NbWHfC$_{3}$ [P3m1, No. 156] by rev-vdW-DF2 => density of states within about 0.2 eV of the Fermi level 0.462 states/eV per atom
dysprosium yttrium vanadium oxide (DyYV2O8) [I-4m2] by HSE06 => largest spin moment on one atom 4.939 μB
TiMo$_{5}$Ir$_{2}$ [P-4m2, No. 115] by vdW-DF => density of states within about 0.2 eV of the Fermi level 1.039 states/eV per atom
Ta3NbCr8 [P-4m2] by PET-OMat-S (machine-learned potential) => bulk modulus 234 GPa
GaAlAsSb [R3m, No. 160], +4.5% shear strain between [11-20] and [0001] by r²SCAN => energy relative to the unstrained cell 5.521 meV/atom, shear stress 1.513 GPa
V$_{4}$N$_{2}$PAs [P-6m2, No. 187] by MACE-MPA-0 (machine-learned potential) => lowest optical phonon at the zone centre (negative if imaginary) 97.62 cm⁻¹
BaSrTa$_{2}$N$_{2}$O$_{4}$ [I4mm, No. 107] by RPA@r²SCAN (remark: doubtful: the cell and its end members may not have kept one structure) => energy of mixing from SrTaNO2 and BaTaNO2 in the P4mm structure 2.663 meV/atom
AlB3As4 [R3m] by HSE06 => volume 15.7 Å³ per atom